Computed values

A complex of hydrogen at an interstitial site and phosphorus on the silicon site (H_i–P_Si) in low quartz (SiO2) (charge +1, spin 1/2, about C1 symmetry, nucleus: O with 2 Si at 1.61 to 1.63 Å, 2.85 Å from the atom with the most spin) was studied in r2SCAN on HSE06 geometries (remark: this charge is never the stable one), where its quadrupole coupling eQVzz/h of ¹⁷O equals -4.93 MHz and its net spin on the atom (in its Voronoi cell) equals 0.018 electrons.